At the RPBE level, Pd/Al(100) (single adatom) (remark: the same calculation in r2SCAN+rVV10 missed its lab check on metal adatoms; the adatom is partly embedded, or the surface buckles under it) shows an E_ad, free-atom reference (negative for exothermic adsorption) of -4.404 eV.

At the r²SCAN+rVV10 level, S/W(100) (single adatom) (remark: not checked against measurements; the program warned about an electronic state; the slab's magnetism may be an artefact) shows an E_ad, free-atom reference (negative for exothermic adsorption) of -6.868 eV.

According to r²SCAN+rVV10, a single Co adatom on Mo(110) with Cr in a quarter of its top layer (remark: this method missed its lab check on metal adatoms; functionals disagree on its spin; the added element's arrangement is assumed) has an E_ad, free-atom reference (negative for exothermic adsorption) of -4.217 eV.

At the DFT-PBEsol level, a single W adatom on Cu(100) with a quarter monolayer of N (remark: the same calculation in r2SCAN+rVV10 missed its lab check on metal adatoms; the adatom is metastable, as it's lower once it enters or rearranges the surface; the added element's arrangement is assumed) shows an E_ad, free-atom reference (negative for exothermic adsorption) of -7.288 eV.

According to r²SCAN+rVV10, a single Bi adatom on Ir(100) (remark: this method missed its lab check on metal adatoms) has an E_ad, free-atom reference (negative for exothermic adsorption) of -5.481 eV.

At the DFT-PBEsol level, Bi/Rh(111) (single adatom) (remark: the same calculation in r2SCAN+rVV10 missed its lab check on metal adatoms) shows an E_ad, free-atom reference (negative for exothermic adsorption) of -4.648 eV.

At the r²SCAN+rVV10 level, a single Mo adatom on one pseudomorphic layer of Ru grown on Pt(111) (remark: this method missed its lab check on metal adatoms; the program warned about an electronic state; the slab's magnetism may be an artefact; the added element's arrangement is assumed) shows an E_ad, free-atom reference (negative for exothermic adsorption) of -5.980 eV.

At the rev-vdW-DF2 level, a single Ag adatom on bare wurtzite ZnO(10-10) (remark: the same calculation in r2SCAN+rVV10 missed its lab check on metal adatoms) shows an E_ad, free-atom reference (negative for exothermic adsorption) of -1.151 eV.